First-principles data

An In atom (neighbours O at 2.07, 2.10, 2.13, 2.15 and 2.17 Å; nearest metal Ga at 3.02 Å; 2.26 Å from the defect) at an O vacancy (charge +2; the missing O was bonded to 1 In, 1 Ga and 1 Zn; nearest metals Zn at 2.0 Å, In at 2.3 Å, Ga at 2.9 Å, Zn at 3.2 Å and Ga at 3.3 Å) in InGaZnO4 (amorphous, low density, 4.75 g/cm³) was studied in LAK ΔSCF on r²SCAN geometries (remark: not checked against measurements; a learned potential made the glass; without the cell's charged background, about 0.2 eV higher per unit of positive charge), where its ΔBE(In 3d) relative to the In mean in the defect-free film equals 0.49 eV.